r2SCAN+rVV10 predicts that two layers of pseudomorphic Pd on Cu(100) (remark: the added element's arrangement is assumed) has a Pd d-band center relative to E_F, topmost layer of -2.06 eV.